{"formula": "the reaction CH3OH* → CH3O* + H* on Ru(10-15) precovered with 1.8 PhEt per nm²", "case": "1.69 nm² cell, PhEt: ethylbenzene", "xc": "rev-vdW-DF2", "remark": "this method missed its lab check on clean surfaces' barriers; any barrier to entering the layer is left out", "energy of the transition state relative to the gas-phase reactant [eV]": -0.31}
{"formula": "loss of one O atom from adsorbed MoOF4 to the Mo(110) surface, leaving MoF4* and O*, at a CO precoverage of 10.7 per nm²", "case": "1.12 nm² surface supercell", "xc": "RPBE//rev-vdW-DF2", "remark": "the barrier may be far too high, as the path may not begin at the reactant's lowest pose; the saddle has no imaginary mode on a rigid slab; any barrier to entering the layer is left out", "energy of the transition state relative to the gas-phase reactant [eV]": 1.85}
{"formula": "the reaction Rh(CH2CHCHCH2)(Cp)* → Rh(Cp)* + CH2CHCHCH2* on Rh(100)", "xc": "RPBE//rev-vdW-DF2", "remark": "it probably has a faster way to split", "energy of the transition state relative to the gas-phase reactant [eV]": -0.65}